Relaxed structures from a DFT study of interstitial Au in GaAs (F-43m)

They can include metastable forms and reference structures, such as a clean host or a free molecule. Learned potentials proposed many of the starting structures, and made any amorphous part.

A periodic cell (As108AuGa108, charge -1), relaxed in HSE06:
217
Lattice="0 0 -17.0037 17.0042 0 0 0 -17.0043 0" pbc="T T T"
Ga 2.845 -14.171 -16.991
Ga 5.674 -11.333 -17.001
Ga 0.001 -5.69 -17
Ga 5.676 -0.009 -16.995
Ga 1.075 -1.054 -15.95
As 7.088 -15.581 -15.586
As 12.75 -15.57 -15.6
As 1.449 -15.541 -15.56
As 15.579 -12.762 -15.594
As 4.263 -12.742 -15.588
As 9.912 -12.743 -15.589
As 1.415 -9.922 -15.59
As 7.089 -9.922 -15.586
As 12.745 -9.918 -15.588
As 4.27 -7.104 -15.59
As 9.899 -7.103 -15.584
As 15.578 -7.092 -15.584
As 1.461 -4.308 -15.606
As 7.088 -4.257 -15.587
As 12.703 -4.294 -15.584
As 4.261 -1.421 -15.583
As 9.916 -1.415 -15.589
As 15.387 -1.582 -15.422
Ga 8.501 -17.002 -14.168
Ga 0.006 -14.176 -14.169
Ga 5.684 -14.152 -14.166
Ga 11.333 -14.168 -14.181
Ga 2.831 -11.342 -14.17
Ga 8.507 -11.329 -14.167
Ga 14.172 -11.341 -14.179
Ga -0.001 -8.505 -14.169
Ga 5.674 -8.514 -14.167
Ga 11.339 -8.498 -14.169
Ga 2.849 -5.704 -14.168
Ga 8.498 -5.673 -14.167
Ga 14.173 -5.662 -14.165
Ga 0.096 -2.853 -14.152
Ga 5.673 -2.833 -14.171
Ga 11.324 -2.837 -14.167
Ga 14.099 -16.996 -14.119
Ga 2.894 -16.935 -14.113
As 9.918 -15.583 -12.752
As 15.588 -15.598 -12.751
As 12.753 -12.755 -12.758
As 4.247 -9.921 -12.752
As 9.923 -9.914 -12.753
As 15.583 -9.922 -12.754
As 7.08 -7.088 -12.75
As 12.753 -7.081 -12.754
As 4.247 -4.251 -12.753
As 4.314 -15.551 -12.696
As 1.408 -12.745 -12.744
As 7.094 -12.738 -12.749
As 1.414 -7.093 -12.743
As 9.91 -4.255 -12.749
As 15.603 -4.257 -12.747
As 1.461 -1.399 -12.696
As 7.088 -1.417 -12.747
As 12.703 -1.42 -12.71
Ga 5.696 -17.002 -11.309
Ga 2.836 -14.156 -11.328
Ga 8.505 -14.165 -11.338
Ga 14.173 -14.176 -11.342
Ga 0 -11.332 -11.33
Ga 5.666 -11.333 -11.335
Ga 11.339 -11.335 -11.342
Ga 2.832 -8.507 -11.332
Ga 8.503 -8.5 -11.337
Ga 14.169 -8.501 -11.34
Ga 5.662 -5.666 -11.338
Ga 11.337 -5.667 -11.337
Ga 16.994 -5.676 -11.329
Ga 2.849 -2.837 -11.3
Ga 8.497 -2.837 -11.331
Ga 14.173 -2.839 -11.342
Ga 0.001 -0.004 -11.314
Ga 11.305 0 -11.307
As 1.419 -15.578 -9.912
As 7.097 -15.577 -9.909
As 12.748 -15.584 -9.918
As 15.583 -12.752 -9.92
As 4.251 -12.742 -9.913
As 9.919 -12.746 -9.924
As 1.414 -9.916 -9.914
As 7.084 -9.915 -9.921
As 12.75 -9.915 -9.925
As 4.248 -7.085 -9.919
As 9.919 -7.083 -9.921
As 15.582 -7.087 -9.917
As 1.414 -4.261 -9.911
As 7.08 -4.254 -9.917
As 12.753 -4.251 -9.923
As 4.27 -1.414 -9.901
As 9.899 -1.421 -9.902
As 15.578 -1.42 -9.912
Ga 2.835 -17.002 -8.499
Ga -0.001 -14.164 -8.499
Ga 5.666 -14.166 -8.504
Ga 11.334 -14.163 -8.508
Ga 2.832 -11.332 -8.5
Ga 8.5 -11.333 -8.505
Ga 14.166 -11.331 -8.51
Ga -0.001 -8.494 -8.51
Ga 5.667 -8.5 -8.504
Ga 11.335 -8.499 -8.505
Ga 2.832 -5.672 -8.498
Ga 8.503 -5.667 -8.504
Ga 14.169 -5.664 -8.504
Ga -0.001 -2.835 -8.499
Ga 5.674 -2.837 -8.49
Ga 11.339 -2.835 -8.506
Ga 8.49 0.001 -8.498
Ga 14.164 0.001 -8.499
As 4.256 -15.585 -7.087
As 9.895 -15.574 -7.107
As 15.584 -15.584 -7.085
As 1.416 -12.745 -7.086
As 7.079 -12.746 -7.09
As 12.747 -12.743 -7.094
As 4.25 -9.917 -7.088
As 9.916 -9.914 -7.09
As 15.578 -9.897 -7.107
As 1.414 -7.09 -7.088
As 7.084 -7.084 -7.089
As 12.75 -7.079 -7.09
As 4.247 -4.252 -7.083
As 9.923 -4.251 -7.091
As 15.583 -4.25 -7.083
As 1.415 -1.414 -7.083
As 7.088 -1.418 -7.082
As 12.745 -1.416 -7.087
Ga 11.295 -17 -5.708
Ga 2.835 -14.17 -5.672
Ga 8.492 -14.164 -5.673
Ga 14.161 -14.162 -5.677
Ga 5.663 -11.335 -5.67
Ga 11.331 -11.332 -5.673
Ga 16.997 -11.303 -5.702
Ga 2.832 -8.505 -5.673
Ga 8.5 -8.499 -5.671
Ga 14.166 -8.494 -5.673
Ga 0 -5.675 -5.672
Ga 5.666 -5.669 -5.672
Ga 11.339 -5.662 -5.669
Ga 2.83 -2.834 -5.662
Ga 8.507 -2.837 -5.675
Ga 14.172 -2.825 -5.663
Ga 5.673 -0.003 -5.671
Ga 16.999 0.002 -5.661
As 1.429 -15.588 -4.257
As 7.082 -15.584 -4.253
As 12.686 -15.575 -4.316
As 4.25 -12.753 -4.252
As 9.904 -12.743 -4.261
As 15.583 -12.704 -4.3
As 1.416 -9.919 -4.259
As 7.079 -9.915 -4.258
As 12.747 -9.91 -4.261
As 4.251 -7.091 -4.262
As 9.919 -7.081 -4.259
As 15.583 -7.085 -4.252
As 1.408 -4.26 -4.259
As 7.094 -4.255 -4.266
As 4.263 -1.416 -4.262
As 9.912 -1.415 -4.261
As 12.753 -4.247 -4.249
As 15.579 -1.41 -4.243
Ga 14.109 -16.967 -2.903
Ga 0.034 -14.095 -2.91
Ga 5.684 -2.838 -2.852
Ga 8.502 -17.002 -2.838
Ga 5.663 -14.174 -2.83
Ga 11.322 -14.158 -2.846
Ga 2.835 -11.332 -2.835
Ga 8.492 -11.332 -2.84
Ga 14.161 -11.327 -2.842
Ga -0.001 -8.506 -2.84
Ga 5.666 -8.501 -2.838
Ga 11.334 -8.497 -2.841
Ga 2.836 -5.677 -2.849
Ga 8.505 -5.666 -2.84
Ga 14.173 -5.662 -2.829
Ga 0.006 -2.835 -2.829
Ga 11.333 -2.823 -2.836
Ga 2.845 -0.013 -2.833
As 15.385 -15.327 -1.678
As 4.314 -4.309 -1.454
As 1.449 -1.444 -1.463
As 4.256 -15.592 -1.412
As 9.917 -15.583 -1.422
As 7.083 -12.751 -1.421
As 1.429 -12.747 -1.417
As 12.686 -12.689 -1.43
As 4.256 -9.918 -1.42
As 9.895 -9.897 -1.43
As 15.584 -9.919 -1.42
As 1.419 -7.092 -1.427
As 7.097 -7.095 -1.428
As 12.748 -7.086 -1.42
As 9.918 -4.252 -1.422
As 15.588 -4.254 -1.406
As 7.088 -1.418 -1.423
As 12.75 -1.404 -1.434
Au 16.117 -16.931 -0.075
Ga 2.894 -2.892 -0.07
Ga 11.338 -17.002 -0.003
Ga 8.502 -14.166 -0.002
Ga 14.109 -14.102 -0.038
Ga 11.295 -11.297 -0.005
Ga 16.999 -11.343 -0.002
Ga 2.835 -8.505 -0.002
Ga 8.49 -8.506 -0.002
Ga 14.164 -8.505 -0.002
Ga 5.696 -5.695 -0.002
Ga 11.305 -5.697 -0.001
Ga 14.099 -2.885 -0.008
Ga 8.501 -2.836 -0.002
